Calculated properties

Within r2SCAN, of the electrons alone, at long wavelengths, cubic CaNa₂O₄Si (space group #198) is found to have a refractive index of 1.636 and an optical anisotropy Δn of 0.000. When CaNa2O4Si (P213) is measured, the refractive index is 1.6 (single crystal, at 589 nm, 298 K).

orthorhombic HfInN₄Nb (space group #46) was studied in r2SCAN, of the electrons alone, at long wavelengths, where its refractive index equals 2.920 and its optical anisotropy Δn equals 0.156.

Within r2SCAN, of the electrons alone, at long wavelengths, NaAlGeO4 (space group I-4) is found to have a refractive index of 1.581 and an optical anisotropy Δn of 0.011.

brannerite-type O₆ThTi₂ was studied in r2SCAN, of the electrons alone, at long wavelengths, where its refractive index equals 2.248 and its optical anisotropy Δn equals 0.105.

trigonal GeO₆TiZr (space group #149) was studied in r2SCAN, of the electrons alone, at long wavelengths, where its refractive index equals 2.260 and its optical anisotropy Δn equals 0.083.

monoclinic BiO₈Sb₂Y (space group #5) was studied in r2SCAN, of the electrons alone, at long wavelengths, where its refractive index equals 2.133 and its optical anisotropy Δn equals 0.055.

Within r2SCAN, of the electrons alone, at long wavelengths, tetragonal C₄CdN₄Se₄Zn (space group #82) is found to have a refractive index of 1.847 and an optical anisotropy Δn of 0.072.

monoclinic Cl₄KOTa (space group #12) was studied in r2SCAN, of the electrons alone, at long wavelengths, where its refractive index equals 1.831 and its optical anisotropy Δn equals 0.182.